Simulation summary

Within r2SCAN+rVV10, a 4-atom Ir cluster on bare β-Mo2N(001) (lowest form found, unreacted with the surface) (remark: this method missed its lab check; rests on an intact structure that is metastable against reacting with the surface; the slab's magnetism may be an artefact) is found to have a binding energy per atom against isolated adatoms (positive if bound) of 0.13 eV, an energy to detach one atom as an isolated adatom of 0.46 eV, an energy per atom relative to the bulk metal of 1.04 eV, a binding energy per atom against free atoms (positive if bound) of 6.54 eV and an energy to split into adsorbed clusters of 2 and 2 atoms of 1.90 eV.

Within HSE06 hybrid DFT, interstitial oxygen in low-density amorphous InGaZnO4 (5.24 g/cm³) (peroxide when q = 0, with d(O–In) = 2.18, 2.21 Å for one O, d(O–Ga) = 1.96 Å and d(O–In) = 2.22 Å for the other) (remark: a learned potential made the glass; not checked against measurements, and a related check on crystals missed; a single hole may be bound too weakly; one site in one model; a lower form of another sort isn't counted) is found to have an effective correlation energy U of -1.00 eV.

Within B2GP-PLYP-D3(BJ)//ωB97X-D3(BJ), the electron-induced loss of a singly charged chlorine cation from gas-phase RuCl3(NH2) leaving neutral RuCl2(NH2) and 2 free electrons (remark: not checked against measurements) is found to have a thermochemical threshold energy at 0 K of 15.67 eV.

The band of the O-H stretch of hydrogen-bonded OH bonded to Si (one mode per cell) at the reacting site after the step Hf-O-H* + ZrCl4 → Hf-O-ZrCl3* + HCl (earlier: HfCl4 binds at O-H and loses Cl as HCl, then H2O replaces the grafted group's Cl with OH, releasing HCl (three times)) on Q³ α-cristobalite SiO2(101) surface (4.9 SiOH nm⁻²) (1.6 nm² surface cell) was studied in r2SCAN+rVV10 (remark: such values missed their lab check in r2SCAN+rVV10; the product may have lower forms), where its harmonic wavenumber equals 3539 cm-1 and its harmonic wavenumber with D in place of H equals 2581 cm-1.

B on Si's site next to P on Si's site in beta-Si3N4 [P63/m] (charge 0, C1 symmetry) was studied in r2SCAN meta-GGA, where its mean distance from P to 4 N neighbours (for the defect's P) equals 1.665 Å, its mean distance from B to 3 N neighbours (for the defect's B) equals 1.587 Å and its net spin moment equals 0 μB.

Within rev-vdW-DF2, the reaction cyclo[C(CHC)CH(O)CHCHCHCH]* + O* → cyclo[C(CHC)CH(O)CHCCHCH]* + OH* on Ru(10-11) (remark: not checked against measurements) is found to have a reaction energy (each species adsorbed separately) of 0.53 eV.

The etch step COF2(g) → COF (on 1 O and 1 Ti) + F (on 1 Ti) (COF2 breaking its C-F bond) on bare anatase TiO2(101) (1.16 nm² cell) was studied in RPBE//r2SCAN+rVV10 (remark: not checked against measurements; the path starts from an adduct; the saddle covers only a later part of the step; the saddle covers only part of the step), where its reverse barrier equals 1.44 eV.

SiH2OCH(CH2N(CH3)2)(CH3) on NiSi(111) with mixed Ni–Si termination was studied in r2SCAN+rVV10//rev-vdW-DF2 (remark: the same calculation in rev-vdW-DF2 missed its lab check), where its formation energy (against CH4(g), NH3(g), H2O(g), SiH4(g) and H2(g)) equals 2.44 eV.

Substitutional chromium on the gallium site in monoclinic Ga2O3 (charge +2, spin 1/2, on the Ga site with 4 O at a mean 1.84 Å, about Cs symmetry, nucleus: O with 1 Cr at 1.67 Å and 2 Ga at 2.14 to 2.15 Å, 1.67 Å from the atom with the most spin) was studied in HSE06 hybrid DFT, where its isotropic ¹⁷O hyperfine coupling a equals -1.82 MHz, its axial ¹⁷O hyperfine coupling b (A∥ = a + 2b) equals -10.5 MHz, its quadrupole coupling eQVzz/h of ¹⁷O equals 4.14 MHz, its field-gradient asymmetry η equals 0.45, its net spin on the atom (in its Voronoi cell) equals 0.001 electrons and its net p spin on the atom (in its PAW sphere) equals -0.007 electrons.

Within TASK, an N vacancy in the near-interface region of SiO2 on polar-face GaN (3.9 Å into GaN from interface 1, Ga-polarity (0001) face of GaN touching SiO2, 4 bonds to Ga) (remark: one site in one model; not converged with the cell's size; the same calculation in HSE06 missed its lab check) is found to have a transition level above valence band of GaN (+3/+1) of 0.03 eV.

Within r2SCAN + transition-state theory with r2SCAN vibrations, Si vacancy in HfSi2 [Cmcm] (remark: this method missed its lab check on diffusion in compounds) is found to have a log10 of the defect's own diffusion coefficient in cm²/s at 300 °C (along a) of -14.9.

Within r2SCAN + T-matrix and Boltzmann transport, a fluorine interstitial in GaAs (charge state -1, free-carrier scattering neglected) (remark: this method missed its lab check on dopants that give free carriers; the defect's scattering is probably a little low) is found to have a threshold defect concentration (lowering the lattice thermal conductivity at 300 K by 10%) of 7.9e+18 cm⁻³ and a threshold defect concentration (lowering the lattice thermal conductivity at 300 K by 50%) of 1.5e+20 cm⁻³.

Within HSE06 hybrid DFT, substitutional phosphorus on the aluminum site in α-Al2O3 (charge -1, spin 1/2, about C3 symmetry, nucleus: O with 3 Al at 1.78 to 1.88 Å, 2.62 Å from the atom with the most spin, mean of 3 alike) is found to have a net p spin on the atom (in its PAW sphere) of 0.019 electrons.

Within RPBE//rev-vdW-DF2, CH2NH* → CH2N* + H* on the N-terminated ε-TaN(10-11) surface is found to have an activation barrier from the adsorbed reactant of 1.50 eV and an energy of the transition state relative to the gas-phase reactant of -0.95 eV.

One Ar atom in amorphous SiO_x (x = 1.75) in a supercell of composition Si40O70 (single-cell bottleneck in a ring containing 7 silicon and 6 oxygen atoms, center-to-nearest-atom distance 2.44 Å in the pristine glass, closest approach 2.71 Å between Ar and O) was studied in transition-state theory on r2SCAN+rVV10 (remark: not checked against measurements; the glass is a bond-switching model; uncertain by an order of magnitude or more; a real film may be far more permeable), where its log10 of the permeability in mol/(m s Pa) (that cell's, dilute gas, 200 °C) equals -21.1, its log10 of the permeability in mol/(m s Pa) (that cell's, dilute gas, 400 °C) equals -19.0 and its log10 of the permeability in mol/(m s Pa) (that cell's, dilute gas, 900 °C) equals -16.9.

Within HSE06 hybrid DFT, a defect pair of a carbon monovacancy and a hydrogen interstitial in 3C-SiC [F-43m] (lowest formation energy configuration for each q) (remark: not checked against measurements) is found to have a transition level above valence band (+1/0) of 2.07 eV, a pressure coefficient of the transition level's height above the valence band (+1/0) of 3 meV/GPa and a pressure coefficient of the transition level's depth below the conduction band (+1/0) of -5 meV/GPa.

An ordered monolayer of the amine C18H39N (R-NH2 → RNH2*, R = octadecyl) on bare Co(0001) surface (packing density 3.81 molecules/nm², 1 per supercell) was studied in rev-vdW-DF2 (remark: not checked against measurements; uncertain by about 0.2 μB), where its change in the ferromagnetic slab's spin moment on coating equals -0.2 μB per molecule.

V_O at the 180° (010) domain wall in orthorhombic Pca2_1 Hf0.5Zr0.5O2 (tetragonal mode preserved across the wall, polar layers in registry, layered cation order along c, q = +2, defect at (0.25, 0.25, 0.25) in the nonpolar parent cell, 4-fold coordinated O site, one defect per 53 Å² of wall, wall motion with O remaining in its cation tetrahedron) was studied in HSE06 on r2SCAN+rVV10 geometries (remark: not checked against measurements; the wall slides freely from some places; uncorrected for its images' field, which can attract the wall), where its highest overall climb for the wall to pass the defect (easier direction) equals 0.832 eV and its highest overall climb for the wall to pass the defect (harder direction) equals 0.884 eV.

Within LAK on r2SCAN geometries, a Zn atom (bonded to 4 O; 3.42 Å from the defect) at an O vacancy holding one H (charge +1; as H on metal; the missing O was bonded to 2 In and 2 Zn; nearest metals Zn at 2.2 Å, In at 2.2 Å, Zn at 2.6 Å, Zn at 2.6 Å and In at 2.7 Å) in In-Ga-Zn oxide (amorphous, 5:1:6 metal atomic ratio) (remark: such values missed their lab check; a learned potential made the glass) is found to have a quadrupole coupling C_Q of ⁶⁷Zn of -13.1 MHz.

Within PBE0-D3(BJ) on r2SCAN+rVV10 geometries, the reaction Si-O + HF → Si-F + H-O of one molecule with one Si-O bond in hydrogen-free silicon oxycarbide glass with 9 atomic percent carbon (simulated as Si42C10O64) (breaking one 1.67 Å bond, chosen for its low saddle-point energy, between an attacked Si with 4 O ligands and a leaving O linking 2 Si at an angle of 133°) (remark: barely checked against measurements; the glass is a bond-switching model; probably about 0.2 eV too low, to judge by coupled cluster on molecules) is found to have a transition-state energy (relative to the free gas and the empty glass) of 0.17 eV and an activation barrier (from the molecule's lowest state beside the bond) of 0.67 eV.

Within rev-vdW-DF2, CH3NCH on the Si-terminated (110) surface of Mo5Si3 is found to have a net Bader charge on the adsorbate of -1.06 e, a work function change on adsorption (one adsorbate per 1.01 nm²) of -0.60 eV and a highest harmonic wavenumber of the adsorbate of 3033 cm-1.

An O atom (bonded to 1 In and 3 Zn; 3.57 Å from the defect) at interstitial H (charge +1; as a hydroxyl; nearest metals Zn at 2.3 Å, Zn at 2.5 Å, In at 2.6 Å, Zn at 2.9 Å and In at 2.9 Å) in non-crystalline In-Zn oxide of metal composition In:Zn = 1:1 was studied in HSE06 on r2SCAN geometries (remark: such values missed their lab check; a learned potential made the glass; the sign means little, as η is near 1), where its quadrupole coupling C_Q of ¹⁷O equals -1.65 MHz.

Within r2SCAN on r2SCAN+rVV10 geometries, the reaction P=O + NH3 → P(NH2)-OH of one molecule with one P=O bond in Si28B6P4O75 model of BPSG with three B and two P for every 14 Si (at one 1.45 Å bond picked for a low transition state, with the attacked P bonded to O at 1.45, O at 1.56, O at 1.57 and O at 1.58 Å, and the double bond's O to P at 1.45 Å, the 2nd of 2 such) (remark: not checked against measurements; the glass is a bond-switching model) is found to have an energy of the molecule beside the bond before it reacts (relative to the free gas and the empty glass) of -0.24 eV.

Pb-doped m-Hf0.5Zr0.5O2 (P21/c), 6.25 cat% Pb, with 3.12% compensating O vacancies (zero pressure, one Hf15Zr15Pb2O62 SQS) was studied in DFT-LDA (remark: not checked against measurements), where its shortest edge of the pseudocubic cell equals 5.042 Å, its middle edge of the pseudocubic cell equals 5.195 Å and its longest edge of the pseudocubic cell equals 5.225 Å.